rSCAN gives hcp Sc (space group P6<sub>3</sub>/mmc, #194) a density of states within about 0.2 eV of the Fermi level of 1.822 states/eV per atom and a mean Fermi velocity of 2.529 10⁵ m/s.

DFT (PBE) predicts that the Nb(110) surface (11.7 Å film) has a mean distance to the nearest neighbour of 2.800 Å, a distance between the film's outermost nuclei of 9.153 Å and a shortest distance between two atoms of 2.784 Å.

DFT (PBEsol) predicts that the (001) surface of ScInN2 (space group I41/amd) (4.5 Å film) (remark: doubtful: the gap is so narrow that the bands may be crossed or inverted) has a calculated smallest direct gap of 0.620 eV.

PET-MAD-S 1.6 (machine-learned potential) gives InGaN2 (space group R-3m) a volume of 11.0 Å³/atom.

r2SCAN meta-GGA predicts that indium incorporated on the aluminum sublattice in CoAl (space group P6<sub>3</sub>/mmc, #194) (25% In) has a density of states within about 0.4 eV of the Fermi level of 0.582 states/eV per atom, a spin polarisation near the Fermi level of -49.76 %, a net spin moment of the cell of 4.159 μB and a largest spin moment on one atom of 1.371 μB.

DFT (PBE) gives In<sub>2</sub>AlN<sub>3</sub> (space group Cm, #8) a lattice constant a of 12.64 Å, a lattice constant b of 3.403 Å, a lattice constant c of 8.099 Å, a density of 5.888 g/cm³, a mean distance to the nearest neighbour of 2.017 Å and a β of the conventional cell of 104.8 °.

r2SCAN meta-GGA gives the Pt<sub>3</sub>NiSi<sub>4</sub>(010) surface (space group P2<sub>1</sub>/m, #11) (7.1 Å film) a mean distance to the nearest neighbour of 2.305 Å, a distance between the film's outermost nuclei of 5.410 Å and a shortest distance between two atoms of 2.182 Å.

DFT-LDA gives neutral interstitial hydrogen in ordered AlAs<sub>0.5</sub>Sb<sub>0.5</sub> (space group R3m, #160) (28-atom cell, from the pure elements) (remark: doubtful: it includes the strain energy of another functional's geometry) a formation energy of 0.95 eV.

DFT (PBE) gives SnHfSiO6 (space group P2) a calculated band gap of 3.51 eV.

r2SCANh+D4 gives the (100) surface of alpha-CdSO4 (space group Pmn21) (16.3 Å film) a calculated band gap of 4.65 eV.

MACE-MPA-0 (machine-learned potential) predicts that the PtAuIn<sub>4</sub>(11-20) surface (space group R-3m, #166) (9.3 Å film) has a surface energy of 0.64 J/m2.

DFT-LDA predicts that ordered NbMoS<sub>0.5</sub>Se<sub>3.5</sub> (space group P3m1, #156) (remark: doubtful) has a density of states within about 0.4 eV of the Fermi level of 0.388 states/eV per atom.